DFT results

When the reaction O-H* + HfCp(NMe2)3 → O-Hf(C5H5)(NMe2)2* + HNMe2 (HfCp(NMe2)3 = (cyclopentadienyl)tris(dimethylamido)hafnium) at a full inhibitor layer of trimethoxy(phenyl)silane (bound by SiPh(OMe)3 + H* → SiC8H11O2* + CH4O; 2.5 per nm²) on amorphous HfO$_2$ with 6.7 OH/nm² (1.19 nm² supercell, gas pressure 10 Pa) is calculated with transition-state theory on optB88-vdW//r2SCAN+rVV10 (remark: not checked against measurements; a structure isn't fully relaxed; from a constrained structure, not a true saddle; one patch of a glass that a learned potential made; with estimated vibrations), the log10 of the rate constant of the reaction from the adsorbed state in s⁻¹ (250 °C) is -50.9.